DFT results

| formula | case | method | remark | result |
|---|---|---|---|---|
| CH₂CHCH adsorbate on the Al/Co-terminated CoAl(110) facet | - | rev-vdW-DF2 | this method missed its lab check | reaction energy of formation from gaseous CH₄ and gaseous H₂ 2.59 eV |
| peroxo species hosting self-trapped holes (charge state +2) in the amorphous phase of InGaZnO₄ | on atoms at most a few Å from an O site at the VB maximum, starting bond distances to Ga/Zn/Zn = 1.87/1.94/2.07 Å, EC − EF = 0, ref. perfect film | DFT (r2SCAN) | a learned potential made the glass; not checked against measurements, and a related check on crystals missed; one site in one model; the holes would rather be in the valence band | defect formation energy, q = +2 2.74 eV |
| Pt(MeCp) adsorbed on Pt(111) | - | r2SCAN+rVV10//rev-vdW-DF2 | the same calculation in rev-vdW-DF2 missed its lab check | formation energy relative to Pt(s), CH₄(g) and H₂(g) 5.93 eV |
| AlI4 adsorbed on Al-terminated θ-CuAl2(001) | - | rev-vdW-DF2 | this method missed its lab check; an adsorbate has partly split; some starts fell apart, so it may be short-lived | formation energy relative to Al(s), HI(g) and H₂(g) -6.58 eV |
| MoN on Mo(110) | - | r2SCAN+rVV10//rev-vdW-DF2 | the same calculation in rev-vdW-DF2 missed its lab check | formation energy relative to Mo(s), NH₃(g) and H₂(g) 0.22 eV |
| Ir(cyclo[C(CH2)CHCHCHCH])(chd) adsorbed on Ir(111) | chd: 1,3-cyclohexadiene | RPBE//rev-vdW-DF2 | the same calculation in rev-vdW-DF2 missed its lab check | formation energy relative to Ir(s), CH₄(g) and H₂(g) 14.22 eV |
| SiCl₂SiCl₃ adsorbate on the Co/Si-terminated CoSi₂(110) facet | - | rev-vdW-DF2 | this method missed its lab check | formation energy (gas-phase references: HCl, SiH₄, H₂) -5.44 eV |
| CH₂C(O)CHC(CH)O on O-precovered Ru(0001) (3.9 O/nm²) | lateral cell area: 1.02 nm² | rev-vdW-DF2 | this method missed its lab check on clean surfaces | formation energy (gas-phase references: CH₄, H₂O, H₂) 5.47 eV; E_ads − E_ads(clean surface), positive if weaker 0.78 eV |
| intact N₂ molecule in the interstitial space of amorphous In–Ga–Zn oxide (In/Ga/Zn = 3/1/2) | void-adjacent site, q = 0 geometry: N₂ molecule, no metal bond on one N, d(N–In) = 2.47 Å for the other, EF = E_CBM, referenced to gas-phase N₂ | DD-PBE0 | a learned potential made the glass; not checked against measurements; without dispersion; one site in one model | defect formation energy, q = 0 2.37 eV |
| AlBr2 adsorbed on Al-terminated γ-TiAl(110) | - | RPBE//rev-vdW-DF2 | the same calculation in rev-vdW-DF2 missed its lab check | formation energy relative to Al(s), HBr(g) and H₂(g) -3.05 eV |
| Si-terminated TiSi(210) slab with SiH₃SiHSiH₃ adsorbed (bulk axes b < c < a) | - | optB88-vdW//rev-vdW-DF2 | the same calculation in rev-vdW-DF2 missed its lab check | reaction energy of formation from gaseous SiH₄ and gaseous H₂ -1.88 eV |
| SiCl₂SiCl₃ adsorbate on the Co/Si-terminated CoSi(100) facet | - | r2SCAN+rVV10//rev-vdW-DF2 | the same calculation in rev-vdW-DF2 missed its lab check; an adsorbate has partly split; the slab's lower magnetic state isn't used | formation energy (gas-phase references: HCl, SiH₄, H₂) -6.56 eV |